Crystal & Symmetry & Case & Theory & Remark & E_form [eV] \\
\hline
MgLaSn & P63/mmc & neutral Mg vacancy, 36-atom cell, from the pure elements & LDA & doubtful: it includes the strain energy of another functional's geometry & 0.79 \\
Zn8AuMg3 & Cm, No. 8 & neutral missing Mg atom (next to 3 Au, 1 Mg and 12 Zn), 36-atom supercell, referenced to the pure elements & PBEsol & - & 1.27 \\